Calculated properties

TaIrCo6 (space group P4/mmm), neutral Ta-on-Ir antisite, 32-atom cell by r²SCAN => density of states within about 0.4 eV of the Fermi level 0.786 states/eV per atom, spin polarisation near the Fermi level -55.09 %, net spin moment of the cell 30.58 μB, largest spin moment on one atom 1.664 μB
intermetallic TiMo₅Al₂ (space group R3̄m, #166), Zn-on-Al substitution, substituted fraction x = 1/8 by HSE06 => density of states within about 0.4 eV of the Fermi level 0.869 states/eV per atom
hafnium zirconium niobium nitride HfZrNb₂N₄ (space group P6̄m2, #187), neutral N monovacancy (next to 3 Nb and 3 Zr), 32 atoms/cell by HSE06 => density of states within about 0.4 eV of the Fermi level 0.299 states/eV per atom
intermetallic Co₂PtNi₃ (space group Amm2, #38) by r²SCAN => density of states within about 0.4 eV of the Fermi level 1.042 states/eV per atom, spin polarisation near the Fermi level -71.87 %, largest spin moment on one atom 2.060 μB
magnesium antimonide Mg₇Sb (space group P6̄m2, #187), neutral Mg monovacancy (site 3 of 3), 48 atoms/cell by OFR2 (remark: doubtful) => density of states within about 0.4 eV of the Fermi level 0.423 states/eV per atom
molybdenum boride Mo₃B₂ (space group P4/mbm, #127) by AM05 => density of states within about 0.4 eV of the Fermi level 0.539 states/eV per atom
Ca2Mg10Al3Ga (space group C2) by BEEF-vdW => density of states within about 0.4 eV of the Fermi level 0.372 states/eV per atom
barium lanthanum telluride BaLaTe₂ (space group P4/mmm, #123), neutral La monovacancy, 32 atoms/cell by r²SCAN+D4 (remark: doubtful) => density of states within about 0.4 eV of the Fermi level 0.380 states/eV per atom
barium niobium oxide BaNb₅O₈ (space group P4/m, #83), neutral interstitial Nb, 28 atoms/cell by PBEsol => density of states within about 0.4 eV of the Fermi level 0.310 states/eV per atom
B2 RuV (space group Pm3̄m, #221), Pd-on-vanadium substitution, 25% Pd doping by HSE06 => density of states within about 0.4 eV of the Fermi level 0.693 states/eV per atom
Cu₂HgSe₂SnTe₂ (space group C2, #5), Bi-on-Se substitution, substituted fraction x = 1/8 by PBEsol => density of states within about 0.4 eV of the Fermi level 0.205 states/eV per atom
iron nickel tin oxide FeNiSnO₄ (space group Imma, #74), Bi-on-Fe substitution, substituted fraction x = 1/4 by PBEsol => density of states within about 0.4 eV of the Fermi level 0.542 states/eV per atom, spin polarisation near the Fermi level -26.74 %, net spin moment of the cell 5.66 μB, largest spin moment on one atom 3.322 μB
intermetallic Mg₂Sc₃Cu (space group P4/mmm, #123), Ag-on-Mg substitution, substituted fraction x = 1/8 by r²SCAN => density of states within about 0.4 eV of the Fermi level 0.848 states/eV per atom
P₂SbSn₄ (space group R3̄m, #166) by rev-vdW-DF2 => density of states within about 0.4 eV of the Fermi level 0.371 states/eV per atom
FeB (space group Cmcm), Be substituting for Fe, 1 in 12 by r²SCAN+rVV10 => density of states within about 0.4 eV of the Fermi level 0.456 states/eV per atom, spin polarisation near the Fermi level -42.79 %, net spin moment of the cell 19.72 μB, largest spin moment on one atom 2.014 μB
intermetallic La₂Pd₃ZnSn₄ (space group C222, #21), Ge-on-Sn substitution (site 1 of 3), substituted fraction x = 1/12 by SG4 => density of states within about 0.4 eV of the Fermi level 0.437 states/eV per atom